Calculated properties

Calculations on CuInSSe (P3m1) with PBEsol yield a lowest ω_opt(Γ) (< 0 if imaginary) of 35.61 cm^-1. With PET-OMAD-S (machine-learned potential), we obtain for VW3Ge2Si6 (C2/m) a lowest ω_opt(Γ) (< 0 if imaginary) of 103.5 cm^-1. With rVV10, we obtain for WMoO6 (Pmn21) a lowest ω_opt(Γ) (< 0 if imaginary) of 42.49 cm^-1. With PBE+D3(BJ), we obtain for rhombohedral BiSbSeTe2 (R3m) a lowest ω_opt(Γ) (< 0 if imaginary) of 44.68 cm^-1. Calculations on orthorhombic Ru3Ni (Cmc21) with MACE-MPA-0 (machine-learned potential) yield a lowest ω_opt(Γ) (< 0 if imaginary) of 114.4 cm^-1. With PBE+D3(BJ), we obtain for rhombohedral Ga3P3H2 (R3m) a lowest ω_opt(Γ) (< 0 if imaginary) of 58.33 cm^-1. Calculations on tetragonal Sr2HfTiO6 (I4/m) with MACE-MPA-0 (machine-learned potential) yield a lowest ω_opt(Γ) (< 0 if imaginary) of -39.59 cm^-1. With PBE, we obtain for rhombohedral YLuSe2F2 (R-3m) a lowest ω_opt(Γ) (< 0 if imaginary) of 41.62 cm^-1. With SevenNet-l3i5 (machine-learned potential), we obtain for rhombohedral Al4P3As (R3m) a lowest ω_opt(Γ) (< 0 if imaginary) of 69.46 cm^-1. Calculations on trigonal CdHgSTe (P3m1) with SevenNet-l3i5 (machine-learned potential) yield a lowest ω_opt(Γ) (< 0 if imaginary) of 24.59 cm^-1. Calculations on trigonal MnFeNi (P3m1) with MEAM (force field) yield a lowest ω_opt(Γ) (< 0 if imaginary) of 94.45 cm^-1. Calculations on orthorhombic NbW2Mo2 (Fmm2) with PET-OMat-S (machine-learned potential) yield a lowest ω_opt(Γ) (< 0 if imaginary) of 74.53 cm^-1.